Calculated properties

RPBE//r2SCAN+rVV10 run on β-Si3N4(10-10) after N → 3 F substitution at 3.0 sites/nm² on the clean surface, removal of one surface atom as SiF4(g), 1.32 nm² supercell (remark: not checked against measurements; a rebuilt layer, which a real surface needn't reach; an upper bound) finished: ΔE_removal at the most favorable site found, with any ligands drawn from the surface = 4.71 eV
HISS run on threefold-coordinated Ge site (two Ge neighbors, one O neighbor) with Cl added to its dangling bond near the Al2O3/Ge(001) boundary, 0.8 Å into the germanium from its upper (001) interface with Al2O3 (interface 1) (remark: one site in one model; shallow levels aren't counted; a lower structure may be missing) finished: thermodynamically stable charge state across the entire band gap of Ge = 0.00 e
RPBE//r2SCAN+rVV10 run on bare (100) face of TiN, inhibitor layer of 1-octanethiol (bound by OctSH → C8H17S* + ½ H2), surface cell area 1.78 nm² (remark: r2SCAN+rVV10 missed its lab check on layers' densities and losses; the layer may not be full) finished: saturation coverage, until sites run out or further molecules gain over 1.0 eV less than the first = 5.0 molecules per nm²
rev-vdW-DF2 run on vanadium on W's site beside C on S's site in free-standing monolayer 2H-WS2 (remark: not checked against measurements) finished: binding energy (isolated defects minus complex) for neutral defects = 0.08 eV